Computed values

Sc2Pt4AlGe (Amm2); PBEsol; lowest zone-center optical phonon frequency (negative if imaginary): 70.99 cm-1
Cr6AlP (Pm-3), neutral P-site vacancy, calculated in a cell of 32 atoms; PBEsol; density of electronic states g(E) within roughly 0.4 eV on either side of the Fermi level: 0.681 states/eV per atom
RhPt2Sn4 (C2/m); r2SCAN; density of electronic states g(E) within roughly 0.4 eV on either side of the Fermi level: 0.341 states/eV per atom
AgHg2GaTe4 (I-42m), Cu substituting for Hg, 1 in 8; r2SCAN; theoretical max. energy gap near EF: 0.231 eV; theoretical gap between the highest occupied and lowest unoccupied levels: 0.000 eV
Cs6Na3Ir3O2Cl16 (P1), intermediate pair; LDA (remark: doubtful); theoretical max. energy gap near EF: 0.899 eV
In4Ga3Te6Se (P-1); PBEsol; V/N: 26.5 A^3/atom
LaYPd4Al2 (P-6m2), neutral Pd-site vacancy (10-fold site), calculated in a cell of 32 atoms; PBEsol; density of electronic states g(E) within roughly 0.4 eV on either side of the Fermi level: 0.568 states/eV per atom
WC-type NbN, Sb on the Nb site, sublattice concentration 1/18; LDA; density of electronic states g(E) within roughly 0.4 eV on either side of the Fermi level: 0.108 states/eV per atom
Ga2NAs (Cm), neutral Ga-site vacancy (next to 2 N), relative to the pure elements, supercell of 32 atoms; PET-OMAD-S (machine-learned potential); energy of formation: 1.47 eV
(110)-oriented WIr2Ga surface (P4/mmm), 6.0 Å thin film; r2SCAN; specific surface energy: 2.69 J/m²
(11-20)-oriented PdAuBi6 surface (R-3), 3.5 Å thin film; r2SCAN; work function Φ: 4.54 eV
IrPtSn4 (P4/mmm); r2SCAN; lattice parameter a: 4.533 angstrom; unit-cell edge length c: 6.415 angstrom
(11-20)-oriented Co2AgAl surface (P-6m2), 6.7 Å thin film; PBEsol; density of electronic states g(E) within roughly 0.2 eV on either side of the Fermi level: 1.046 states/eV per atom; spin polarization around the Fermi energy: -44.16 %; maximum local spin moment: 1.469 Bohr magnetons
rock-salt ZnO (Fm-3m), V substituting for Zn, 3.7% V; PBEsol+U; net spin magnetization integrated over the cell: 2.926 Bohr magnetons; maximum local spin moment: 2.643 Bohr magnetons
double perovskite Ba2MgMoO6, Ca on the Mg site, sublattice concentration 1/4; r2SCAN; lattice parameter a: 8.180 angstrom; average distance from the impurity site to the 6 nearest atoms: 2.209 angstrom; lattice volume change on a per-atom basis: 3.186 %
Pt6CuSb (P4/mmm), Co on the Pt site (next to 4 Cu and 8 Pt), sublattice concentration 1/24; PBEsol+DMFT; maximum PM-phase persistent d-shell moment: 1.767 Bohr magnetons; instantaneous d-shell moment (maximum over sites): 1.971 Bohr magnetons
V3MoN4 (P-6m2); RPA@r²SCAN; excess enthalpy over a mechanical mixture of P-6m2 MoN and P-6m2 VN: -27.79 meV/atom
Ca8AuBi5 (I-4), neutral Bi antisite on the Ca site (site 2 of 2), calculated in a cell of 28 atoms; PBEsol; mean radial displacement of the defect's first coordination shell (positive outward): -0.021 angstrom; greatest distance moved by any host atom: 0.268 angstrom
Ga2AlN2P (P3m1), Fe substituting for Ga (next to 4 N), 1 in 8; r2SCAN (remark: doubtful: the run may have ended in a false, metastable or unconverged electronic or spin state); substitution energy E_sub: 1.08 eV
(010)-oriented Ca3Zn2Si4 surface (C2/m), 6.1 Å thin film; PBEsol (remark: doubtful: the cell's symmetry or starting geometry may have kept it from a lower structure); specific surface energy: 1.14 J/m²
NiAgCu2 (I4/mmm), (100) surface, 7.5 Å film; PBEsol+DMFT; maximum PM-phase persistent d-shell moment: 0.523 Bohr magnetons; instantaneous d-shell moment (maximum over sites): 0.985 Bohr magnetons; quasi-particle mass in units of the bare band mass: 2.089
In3Al3N5P (Cm), Ge on the Al site (site 2 of 3), sublattice concentration 1/9; r²SCAN0; theoretical max. energy gap near EF: 0.559 eV; theoretical gap between the highest occupied and lowest unoccupied levels: 0.000 eV
Ir4Pt2AlCo5 (I4/mmm); r2SCAN; net magnetic moment μ: 1.10 μB/atom
SnGe6Si (Amm2); HSE06; theoretical max. energy gap near EF: 0.254 eV; theoretical gap between the highest occupied and lowest unoccupied levels: 0.254 eV
K4AgAu3C8 (Fmmm); DD-RSH-CAM; theoretical energy band gap: 4.44 eV
(111)-oriented Rb2WBr6 surface (Fm-3m), 6.0 Å thin film; PET-MAD-S 1.6 (machine-learned potential); specific surface energy: 0.09 J/m²
HfTaW2Si4C8 (Cm); PET-MAD-S 1.6 (machine-learned potential); formation energy per atom: -0.01 eV atom⁻¹
CuSbSeTe (C2/m); rev-vdW-DF2 (remark: doubtful: the gap is so narrow that the bands may be inverted); electron effective mass m*: 0.10 m₀
(100)-oriented Ga4Al2AsSb5 surface (C2), 19.2 Å thin film; r2SCAN; specific surface energy: 0.62 J/m²
TaMo3S4Te4 (Pm), neutral Te vacancy (site 2 of 4), 24-atom cell, from the pure elements; r²SCAN+rVV10; energy of formation: 2.15 eV
(110)-oriented CuSnSb surface (F-43m), 6.9 Å thin film; TASK; VBM depth below vacuum: 4.00 eV
(11-20)-oriented FeIr2Pd surface (R-3m), 6.7 Å thin film; vdW-DF; work function Φ: 4.39 eV